{"compound": "C14H30N2O14", "space_group": "P-1", "method": "r2SCAN+rVV10", "hole effective mass along the a axis [m0]": 1.5}
{"compound": "Ra2AgF6", "space_group": "Cmce", "method": "DFT-r2SCAN", "effective hole mass parallel to b [m0]": 2.2, "hole effective mass along c [m0]": 2.3}
{"compound": "Sr2Ge2S5", "space_group": "P21/c", "method": "DFT-r2SCAN", "m_h* (20° from a) [m0]": 1.2, "m_h* (20° from c*) [m0]": 1.4, "effective hole mass parallel to b [m0]": 5.8}
{"compound": "Mn5V4O12", "space_group": "C2/c", "method": "r2SCAN+U", "hole effective mass along [10−1] [m0]": 8.9, "effective hole mass along a direction tilted 26° from the normal to the b–c plane [m0]": 18, "effective hole mass parallel to b [m0]": 22}
{"compound": "BaSnS3", "space_group": "C2/c", "method": "r2SCAN+rVV10", "effective hole mass parallel to b [m0]": 0.37, "hole mass m_h at 2 degrees from [10−1] [m0]": 1.1, "hole mass m_h at 5 degrees from [101] [m0]": 4.2}
{"compound": "Cs2Y2Te3Se", "space_group": "P3m1", "method": "r2SCAN+rVV10", "basal-plane hole effective mass [m0]": 0.42}
{"compound": "K2ThI6", "space_group": "P-31m", "method": "r2SCAN+rVV10", "basal-plane hole effective mass [m0]": 5.2, "hole effective mass along c [m0]": 0.86}
{"compound": "Li2SrOsCl8", "space_group": "P-1", "method": "r2SCAN+rVV10", "hole mass m_h at 20 degrees from [1−10] [m0]": 9.8, "hole mass m_h at 19 degrees from [110] [m0]": 19}